[PBEsol on HSE06 geometries] quartz (SiO2) (P3_221, no. 154), vacant O site adjacent to S incorporated on the O sublattice, charge +1, spin 1/2, about C1 symmetry, nucleus: Si with 4 O at 1.58 to 1.81 Å, part of the defect, 4.5 Å from the atom with the most spin (remark: this charge is never the stable one; the isotropic part lacks core polarization): Fermi-contact hyperfine coupling a for silicon-29 = -0.18 MHz, b(²⁹Si) (A∥ = a + 2b) = -0.22 MHz
[r2SCAN on HSE06 geometries] 3C-SiC (F-43m), B on Si's site next to a vacancy of Si, 3C polytype, charge -1, spin 1, about Cs symmetry, nucleus: Si with 4 C at 1.85 to 1.90 Å, 3.72 Å from the atom with the most spin, mean of 4 alike (remark: the ground state is unsure; may be spin-contaminated; the isotropic part lacks core polarization): Fermi-contact hyperfine coupling a for silicon-29 = 14.7 MHz, b(²⁹Si) (A∥ = a + 2b) = 0.30 MHz
[PBEsol on HSE06 geometries] zinc blende Si0.5Ge0.5, Ta incorporated on the Si sublattice, an ordered alloy, charge -1, spin 1, about Td symmetry, nucleus: Si with 4 Ge at 2.40 Å, 6.8 Å from the atom with the most spin, mean of 12 alike (remark: the isotropic part lacks core polarization): Fermi-contact hyperfine coupling a for silicon-29 = -1.97 MHz, b(²⁹Si) (A∥ = a + 2b) = -0.04 MHz
[DD-PBE0 on HSE06 geometries] Si, interstitial O adjacent to a Se substitutional, charge +1, spin 1/2, about Cs symmetry, nucleus: Si with 4 Si at 2.35 to 2.36 Å, 5.83 Å from the atom with the most spin, mean of 2 alike (remark: probably depends on the cell's size; the isotropic part lacks core polarization): Fermi-contact hyperfine coupling a for silicon-29 = -18.5 MHz, b(²⁹Si) (A∥ = a + 2b) = -0.59 MHz
[PBEsol on HSE06 geometries] sinoite (Si2N2O), vanadium incorporated on the Si sublattice, charge 0, spin 1/2, about C1 symmetry, nucleus: Si with 1 O at 1.62 Å and 3 N at 1.72 Å, 3.03 Å from the atom with the most spin, mean of 2 alike (remark: the isotropic part lacks core polarization): Fermi-contact hyperfine coupling a for silicon-29 = -37.9 MHz, b(²⁹Si) (A∥ = a + 2b) = -2.14 MHz
[HSE06] beta-Si3N4, Hf incorporated on the Si sublattice adjacent to Hf incorporated on the Si sublattice, charge -1, spin 1/2, about C1 symmetry, nucleus: Si with 4 N at 1.68 to 1.75 Å, 3.0 Å from the atom with the most spin (remark: the isotropic part lacks core polarization): Fermi-contact hyperfine coupling a for silicon-29 = -2.77 MHz, b(²⁹Si) (A∥ = a + 2b) = -2.97 MHz
[PBEsol on HSE06 geometries] HfSiO4 (I41/amd), Al on Si's site next to Ti on Hf's site, charge 0, spin 1/2, about Cs symmetry, nucleus: Si with 4 O at 1.63 Å, 3.19 Å from the atom with the most spin (remark: the isotropic part lacks core polarization): Fermi-contact hyperfine coupling a for silicon-29 = 4.21 MHz, b(²⁹Si) (A∥ = a + 2b) = -0.23 MHz